Calculations on the reaction [CH3O3S]* + HfCl4 → Cl* + [CH3O3S]HfCl3 at a full inhibitor layer of methanesulfonic acid (bound by MeSO3H + OH* → CH3SO3* + H2O; 3.4 per nm²), less one molecule per cell, on amorphous SiO₂ surface with an OH density of 4.1 nm⁻² (1.45 nm² of surface per supercell) with r2SCAN+rVV10 (remark: an unconfirmed saddle; one patch of a glass that a learned potential made; the slab has a lower form) yield a d(Hf–O) of the reacting pair at the TS of 2.49 Å, a d(Cl–Si) of the reacting pair at the TS of 2.80 Å, a d(Hf–Cl) of the reacting pair at the TS of 2.54 Å and a d(O–Si) of the reacting pair at the TS of 1.77 Å.
Calculations on an O atom (bonded to 1 In, 1 Ga and 2 Zn at 1.96 to 2.14 Å) in amorphous In-Ga-Zn oxide (In:Ga:Zn = 2:2:1) (defect-free, quenched sample 5) with HSE06 on r2SCAN geometries (remark: such values missed their lab check; a learned potential made the glass) yield a ¹⁷O quadrupole coupling C_Q (eQV_zz/h) of 3.30 MHz.
With CCSD(T)//ωB97X-D3(BJ), we obtain for the dissociative attachment process e + CF₃OCHF₂ → F⁻ + CHF₂OCF₂ in the gas phase (parent molecule: difluoromethyl trifluoromethyl ether) (remark: not checked against measurements) a 0 K thermochemical limit for the reaction of 2.10 eV.
Calculations on one H2O molecule in Si₄₄N₆₂H₂₆ model of a-SiN:H with 20% hydrogen content (at the migration bottleneck of one glass model, inside a ring with 9 Si and 9 N members, centred 1.4 Å from the nearest atom before gas insertion, tightest contact 1.49 Å from guest H to host N) with transition-state theory on r2SCAN+rVV10 (remark: not checked against measurements; the glass is a bond-switching model; for the intact gas, which may also react with the glass; uncertain by an order of magnitude or more; a real film may be far more permeable) yield a log10 permeability coefficient (mol m⁻¹ s⁻¹ Pa⁻¹) for that cell at 200 °C, dilute gas of -26.8 and a log10 permeability coefficient (mol m⁻¹ s⁻¹ Pa⁻¹) for that cell at 400 °C, dilute gas of -23.6.
With harmonic transition-state theory on RPBE//rev-vdW-DF2, we obtain for SiCl₂I₂* → SiClI₂* + Cl* on the Si-terminated (101̄1) surface of hexagonal MoSi₂ (remark: an earlier saddle may be higher) a log10 of the reaction probability per incident gas molecule at 300 °C of -14.2.
Calculations on an unsupported 2-cation-layer Hf₀.₅Zr₀.₅O₂ (010) slab cleaved from the centrosymmetric orthorhombic Pbcn phase (indexing cell: 4.9 × 5.7 × 5.2 Å, cation order: alternating Hf/Zr planes, adsorbates: none) with r2SCAN+rVV10 (remark: not checked against measurements; it may have no barrier to the lower form; only metastable) yield a surface stress f along the 4.95 Å cell axis (f > 0 for tension) of -0.19 N/m, a tension-positive surface stress at right angles to the cell's 4.95 Å side of -5.94 N/m and an abs. shear surface stress (along the 4.95 Å cell axis) of 0.03 N/m.
Calculations on cobalt in an interstitial position in monoclinic hafnium oxide with HSE06 (remark: a lower state may be missing; less sure for a partly filled d or f shell; the host's gap may be too narrow; this method missed its lab check) yield an ε(0/-1) − Ev of 5.10 eV and an Ec − ε(0/-1) of 0.58 eV.
With LDA on r2SCAN+rVV10 geometries, we obtain for a free-standing (111) slab of monoclinic (P21/c) ZrO₂ with 5 cation layers (each surface carrying 1 added NH₃ per 49 Å²) (remark: not checked against measurements; sensitive to the arrangement of H) an absolute difference in E_vac between the top and bottom surfaces of 0.00 eV.
Calculations on GaN with 33.3% cation-site Dy doping in the layered-hexagonal (h-BN-type) phase, layers held planar (fully relaxed, single Ga₃₂Dy₁₆N₄₈ SQS) with r2SCAN+rVV10 (remark: not checked against measurements) yield a relative energy (wurtzite phase = 0) of 263.9 meV per formula unit.
Calculations on the third transition state in the aqueous cleavage of the Si-O bond of Si(OSiH3)2(OH)-OSiH3 (a cluster model of SiO2) by two HF (3 further explicit waters, etchant at 1 mol/L, its parts already together, associative path; at this point: Si-O breaks) with ωB97M-V/SMD//B3LYP-D4 yield a Wiberg bond index of the Si–O bond to the leaving group of 0.22, an IAO-derived charge of the silicon center of 1.94 e and a net atomic charge of the leaving O from IAO population analysis of -0.86 e.
Calculations on Al_Ni-V_Ni pair in nickel monoaluminide [No. 221] with r2SCAN (remark: this method missed its lab check on diffusion in compounds) yield a migration energy ΔEm of 2.42 eV and an Ea of diffusion including the defect formation energy, stoichiometric compound at 300 °C of 5.22 eV.
With optB86b-vdW, we obtain for an anti-aligned PtS₂ bilayer in the AbC AcB registry (compressive normal stress of 2 GPa across the layers, letters run bottom to top, capital letters denote anions) (remark: not checked against measurements) an E_VBM − E_vac (top side) of -5.790 eV and an E_CBM w.r.t. the vacuum above the top surface of -4.850 eV.
With r2SCAN, we obtain for an O atom (neighbours In at 2.07 Å (which has 3 O), In at 2.08 Å (6 O), In at 2.13 Å (6 O); 3.4 Å from the defect) at an O vacancy holding one H (charge 0; as H on metal; the missing O was bonded to 3 In and 1 Zn; nearest metals Zn at 1.9 Å, In at 2.2 Å, In at 2.8 Å, In at 3.4 Å and Zn at 3.8 Å) in amorphous InGaZnO_x (In/Ga/Zn molar ratio 1/1/2) (remark: a learned potential made the glass; this form is never the stable one in HSE06) an integrated s spin density within the atom's PAW sphere of 0.007 electrons and a p contribution to the atom's net spin in its projector augmented-wave (PAW) sphere of 0.090 electrons.
Calculations on GaN (wurtzite), In content 16.7% of cation sites ((0001) film, εxx = εyy = 0%, single SQS cell (Ga₄₀In₈N₄₈)) with r2SCAN+rVV10 yield a volumetric mass density of 6.351 g/cm^3, an ω_eff,⊥ of the polar phonons (⊥ c) of 536 cm⁻¹ and an effective frequency of polar phonons polarised along c of 512 cm⁻¹.
With RPBE//rev-vdW-DF2, we obtain for AlClF2 adsorbed on Al/Rh-terminated RhAl(110) (remark: the same calculation in rev-vdW-DF2 missed its lab check; some starts fell apart, so it may be short-lived) an E_ads (negative if bound) of -1.20 eV and a ΔE_form (ref. Al(s), HCl(g), HF(g), H₂(g)) of -4.51 eV.
Calculations on the Σ67 (337)[1-10] symmetric tilt grain boundary in fluorite NiSi2 with PBEsol + Landauer transport (remark: the same calculation in r2SCAN missed its lab check on pure metals' clean boundaries; a lower structure may exist; may depend on the cell's size) yield a RA of 2.24 fΩ m², a mean electron reflection probability of 57.0 % and an area-normalized Landauer conductance of 0.2542 ×10¹⁵ S/m².
Calculations on a Zn atom (bonded to 5 O at 1.96 to 2.22 Å) in amorphous InGaZnO_x (In/Ga/Zn molar ratio 1/1/4) (pristine structure from quench run 3) with HSE06 on r2SCAN geometries (remark: such values missed their lab check; a learned potential made the glass) yield a nuclear quadrupole coupling constant C_Q of ⁶⁷Zn of 16.8 MHz.
Calculations on freestanding 1T-SnSe₂ monolayer with one Ni adatom with r2SCAN+rVV10 (remark: not checked against measurements) yield a binding energy of the free neutral atom to the sheet (positive if bound) of 4.51 eV.
Calculations on the gas-phase dissociation GeMe2(CF3)⁻ → GeMe2⁻ + CF3 with ωB97M-V//ωB97X-D3(BJ) (remark: not checked against measurements) yield an E_diss at 0 K of 3.75 eV.
Calculations on interstitial Ti in ScAl7N8 [Cm] (an ordered alloy) with r2SCAN with HSE06 band edges (remark: a lower state may be missing; less sure for a partly filled d or f shell; an unsure finite-size correction; the host's gap may be too narrow) yield an ε(+4/+3) − Ev of 1.44 eV, an Ec − ε(+4/+3) of 3.91 eV, an ε(+3/+2) − Ev of 2.42 eV and an Ec − ε(+3/+2) of 2.92 eV.
With a mean-field microkinetic model on optB88-vdW//rev-vdW-DF2 (worse than guessing on published processes), we obtain for thermal ALD of NbSi2 on Si-terminated NbSi2(10-12) from NbCp(CO)4, then SiH3N(CH3)2 (doses: 10 Pa for 2 s then 100 Pa for 10 s, with 5 s purges) (remark: this model missed its lab check; the model has no sink for the precursor's carbon, so any that stays limits growth; saturation is unsure, as dense layers rebuild the surface; no growth of NbSi2, with solid SiC favoured; that may be false, as this functional puts deposition too far uphill) a net Nb growth per cycle at 100 °C of 0.00 atoms/nm², a net Si growth per cycle at 100 °C of 0.00 atoms/nm², a net Nb growth per cycle at 200 °C of 0.00 atoms/nm², a net Si growth per cycle at 200 °C of 0.00 atoms/nm², a net Nb growth per cycle at 300 °C of 0.00 atoms/nm² and a net Si growth per cycle at 300 °C of 0.00 atoms/nm².
Calculations on gaseous IrCp(C2H4) (name: (cyclopentadienyl)(ethylene)iridium) with binary-encounter-Bethe (BEB) theory on Hartree-Fock orbitals with an ωB97M-V threshold (remark: not checked against measurements; Hartree-Fock's electronic state may differ from DFT's) yield an electron-impact TICS at 8 eV of 0.239 Å², an electron-impact TICS at 10 eV of 0.869 Å², an electron-impact TICS at 12 eV of 2.22 Å², an electron-impact TICS at 15 eV of 4.65 Å², an electron-impact TICS at 20 eV of 9.23 Å² and an electron-impact TICS at 30 eV of 15.9 Å².
With RPBE//rev-vdW-DF2, we obtain for the reaction SiClF* → SiF* + Cl* on Ni/Si-terminated NiSi(111) (remark: not checked against measurements) an energy of reaction with all species adsorbed separately of -0.69 eV.
With PBEsol on HSE06 geometries, we obtain for a fluorine atom occupying an oxygen lattice site in rutile titanium dioxide (charge 0, spin 1/2, about Cs symmetry, nucleus: Ti with 6 O at 1.88 to 2.01 Å, 2.84 Å from the atom with the most spin) (remark: hardly checked against measurements for such a metal; the orbital term is left out, and may be large) a ⁴⁷Ti anisotropic hyperfine coupling b (A∥ = a + 2b) of -2.27 MHz.
Calculations on the gas-phase reaction Al(CH3CH(CH3)O)(C2H5)2 → Al(C2H5)2(CH3) + CH3CHO with ωB97M(2)//PBE0-D3(BJ) (remark: the same calculation in ωB97M-V missed its lab check on main-group barriers; the saddle lies below the separated products) yield an activation enthalpy at 298 K (one step) of 162.5 kJ/mol.
With HSE06, we obtain for P on Si's site next to interstitial O in beta-Si3N4 [P63/m] (in its lowest form at each charge) (remark: the supercell may bias an open shell's anisotropy; a charge isn't stable at this strain; not checked against measurements) a CTL (0/-1) referenced to the valence band edge, -2% in-plane biaxial strain on (001) of 1.500 eV.
Calculations on an O atom (bonded to 3 Ga at 1.84 to 2.06 Å) in a-Ga₂O₃ (pristine structure from quench run 3) with HSE06 on r2SCAN geometries (remark: such values missed their lab check; a learned potential made the glass) yield a ¹⁷O quadrupole coupling C_Q (eQV_zz/h) of 6.01 MHz.
Calculations on the gas-phase dissociation HfCp → Hf + Cp with PBE0-D3(BJ)//ωB97X-D3(BJ) (remark: not checked against measurements; an atom's spin-orbit lowering may be too small) yield a bond dissociation energy D_0 of 4.27 eV.
Calculations on aluminum at the (110) twist boundary (Σ3) of bcc molybdenum (substituted for Mo, areal solute concentration 4.75 atoms/nm²) with PBEsol + Landauer transport (remark: the same calculation in r2SCAN missed its lab check on pure metals' clean boundaries; the solute hardly binds there; the solute's site lies off the boundary plane; may not be converged) yield an increase in resistance-area product over the clean boundary of 0.343 fΩ m², a RA of 1.08 fΩ m², a mean electron reflection probability of 56.5 % and an area-normalized Landauer conductance of 0.5212 ×10¹⁵ S/m².
With LAK with a full core hole on r2SCAN geometries, we obtain for an O atom (neighbours Ga at 1.86 Å (which has 5 O), In at 2.07 Å (5 O), In at 2.17 Å (6 O)) in amorphous In-Ga oxide (In:Ga = 3:1) (defect-free, quenched sample 4, 1 eV broadening, energy scale calibrated to ZnO's measured peak) (remark: such values missed their lab check; a learned potential made the glass) an O K-edge absorption onset at a cross section of 0.25 Mb of 531.61 eV, an absorption-weighted mean photon energy ⟨E⟩ at the O K edge from 528 to 548 eV of 538.71 eV, an energy of the 1st of 4 peaks in the oxygen K-edge X-ray absorption spectrum of 533.9 eV, an energy of the 2nd of 4 peaks in the O K-edge XANES of 535.2 eV, an O K-edge XANES peak position (peak 3 of 4) of 538.3 eV and a location of the 4th of 4 maxima in the O K-edge absorption cross-section of 541.7 eV.
Calculations on the surface reaction CH₃O_ads → CH₃_ads + O_ads on Ti₅Si₃(0001), Si/Ti termination with r2SCAN+rVV10//rev-vdW-DF2 (remark: not checked against measurements; run without spin, with rev-vdW-DF2's change with spin added; the program warned about an electronic state; an adsorbed atom has sunk below the surface) yield an energy of reaction with all species adsorbed separately of -2.89 eV.
With scalar-relativistic MP2, we obtain for an isolated In⁰–W⁰ atom pair (lowest potential curve found, separated-atom asymptote set to zero) (remark: not checked against measurements; lacks spin-orbit coupling, which matters here) an interaction energy at a separation of 2 Å of 3.251 eV, an interaction energy at a separation of 2.2 Å of 0.508 eV, an interaction energy at a separation of 2.4 Å of -1.395 eV and an interaction energy at a separation of 2.6 Å of -1.891 eV.